First-principles data

Mo((CH3)3CN)2Cl2 adsorbed on Mo(110) precovered with 9.1 CO per nm², 1.75 nm² of surface per periodic cell by rev-vdW-DF2 (remark: the surface itself rearranges; the layer rearranges into a higher form than its reference, and a lower one may exist; it may split as it lands; a ligand has nearly left the adsorbed molecule) -> nearest-neighbor distance from adsorbate Mo to surface Mo 2.57 Å, shortest adsorbate-to-substrate H–Mo bond distance 2.14 Å, shortest adsorbate-to-substrate N–Mo bond distance 1.98 Å, shortest adsorbate-to-substrate Cl–Mo bond distance 2.45 Å, longest C-C bond length in the adsorbate 1.54 Å, longest Mo-N bond length in the adsorbate 1.93 Å